Computed values

DFT-PBE run on trigonal Ta₃Nb₃Ru₂C₄ (space group P-3m1, trigonal), under uniaxial strain of -1% in the [1-100] direction finished: volume = 13 A^3/atom
rSCAN run on orthorhombic CoB (space group Pnma, orthorhombic), under uniaxial strain of -1.2% in the [010] direction (remark: doubtful) finished: density of states within about 0.2 eV of the Fermi energy = 0.225 states/eV per atom
DFT-PBEsol run on orthorhombic ZrGe₃O₈ (space group C222, orthorhombic) finished: length of lattice vector a = 5.355 angstrom, unit cell dimension b = 9.565 angstrom, lattice constant c = 5.371 angstrom, D_calc = 5.276 g/cm3, ⟨d_NN⟩ = 1.915 angstrom
MACE-MPA-0 (machine-learned potential) run on orthorhombic Fe₂Co₃Pt₃ (space group Fmmm, orthorhombic) finished: volume = 13 A^3/atom
DFT-PBE run on ZrS₂, 2D sheet finished: EA = 5.3 eV
DFT-PBE run on B2 RhAl (space group Pm-3m, cubic) finished: density of states within about 0.2 eV of the Fermi energy = 0.278 states/eV per atom, mean carrier speed at the Fermi energy = 5.488 10⁵ m/s, Hill-averaged shear modulus G_H = 92.66 GPa, E_Hill = 239.8 GPa, C11 = 290.2 GPa, C12 = 146.1 GPa
r2SCAN+D4 run on monoclinic CuTe₂Br (space group P2₁/c, monoclinic), constrained to the CuTe₂I lattice finished: hole conductivity effective mass (directional harmonic mean) = 1.587 m0
DFT-PBEsol run on GeSi2N4 (space group Pm), -2% biaxial strain in the (001) plane finished: computed lowest direct band-gap energy E_dir = 3.477 eV
DFT-PBEsol run on cubic WS₃ (space group Pm-3m, cubic) (remark: doubtful: it includes the strain energy of another functional's geometry) finished: E_f = -0.1 eV/atom
HSEsol run on rhombohedral Ba₂CuO₂Cl (space group R-3m, rhombohedral), (0001) plane strained biaxially by +2% finished: computed lowest direct band-gap energy E_dir = 3.764 eV
DFT-r2SCAN run on monoclinic TaNb₂VO₁₀ (space group Pm, monoclinic), 6 GPa finished: hole conductivity effective mass (directional harmonic mean) = 2.164 m0
DFT (LDA) run on rhombohedral NaFeO₂ (space group R-3m, rhombohedral), under uniaxial strain of +0.8% in the [0001] direction finished: density of states within about 0.2 eV of the Fermi energy = 0.878 states/eV per atom, mean carrier speed at the Fermi energy = 0.503 10⁵ m/s, spin polarization near the Fermi level = -100 %, highest spin moment of any atom = 0.850 Bohr magnetons, strain energy E_s = 0.424 meV per atom, uniaxial tensile stress (negative in compression) = 1.649 GPa [lab value: unstrained NaFeO2 (β, Pna21): ordered moment 4.2 μB (for Fe, 290 K)]